* ordered In<sub>0.75</sub>Ga<sub>0.25</sub>Sb (space group P-43m, No. 215): HSE06 (remark: doubtful: it includes the strain energy of another functional's geometry) E<sub>mix</sub> (ref. InSb and GaSb, both F-43m) 11.39 meV/atom
* CuAu-ordered InGaSb2 (space group P-4m2): PW91 (remark: doubtful: it includes the strain energy of another functional's geometry) E<sub>mix</sub> (ref. InSb and GaSb, both F-43m) 15.44 meV/atom